Calculated properties

HfZrNbN3 (I4mm), -1% biaxial strain in the (110) plane
functional: MACE-MPA-0 (machine-learned potential)
volume: 12 Å³/atom

ZrSi5N8 (Pm)
functional: PET-MAD-S 1.6 (machine-learned potential)
volume: 11 Å³/atom

Zr2CN (R-3m, No. 166)
functional: DFT (PBEsol)
volume: 12 Å³/atom

211 MAX phase V2AlC, biaxial ε_∥ = -2%, (0001) plane
functional: DFT (PBEsol)
volume: 11 Å³/atom

BaSrCu2O4 (Amm2), -0.8% uniaxial strain along [100]
functional: MACE-MPA-0 (machine-learned potential)
volume: 16 Å³/atom

Pd4SiGe (P-6m2, No. 187)
functional: DFT (PBEsol)
volume: 14 Å³/atom

MoSiC2 (P63mc, No. 186)
functional: DFT (PBEsol)
volume: 11 Å³/atom

Si3C2Sn (P3m1)
functional: r2SCAN meta-GGA
volume: 16 Å³/atom